DFT results

We ran HSE06+D3 on orthorhombic phosphorus pentabromide (Pbcm) and found that its ΔHf is -0.33 eV atom⁻¹. Experimentally, PBr5 (Pbcm) has a formation enthalpy of -269.9 kJ/mol (298.15 K). We ran DFT (r2SCAN) on ZnO (P63mc) and found that its ΔHf is -1.63 eV atom⁻¹. Experiment gives ZnO (wurtzite, P63mc) a formation enthalpy of -83.2 kcal/mol. We ran r2SCAN+rVV10 on Re3Se4Cl (P-1) and found that its ΔHf is -0.57 eV atom⁻¹. When hexagonal Au₃P₂ (P6/mmm) is calculated with DFT (r2SCAN), the ΔHf is 0.28 eV atom⁻¹. When tetragonal Ca₂Pd₆B (P4/mmm) is calculated with DFT (r2SCAN), the ΔHf is -0.64 eV atom⁻¹. We ran DFT (r2SCAN) on orthorhombic K₃W₂Co₄As₆ (Immm) and found that its ΔHf is -0.32 eV atom⁻¹. We ran DFT (r2SCAN) on Ac2Ru2Sn4H (Pm) (no spin) and found that its ΔHf is -0.42 eV atom⁻¹. When tetragonal Ti₄Re₃HgBi (I4mm) is calculated with r2SCAN+rVV10, the ΔHf is -0.30 eV atom⁻¹. We ran r2SCAN+rVV10 on rhombohedral RbLaPt₄ (R3̄m) and found that its ΔHf is -0.72 eV atom⁻¹. We ran DFT (r2SCAN) on rhombohedral strontium orthoborate (R3̄c) and found that its ΔHf is -3.10 eV atom⁻¹. When rhombohedral Bi₂HgTe₄ (R3̄m) is calculated with vdW-DF3-opt2, the ΔHf is -0.15 eV atom⁻¹. We ran DFT (r2SCAN) on monoclinic yttrium oxyhydroxide and found that its ΔHf is -2.87 eV atom⁻¹.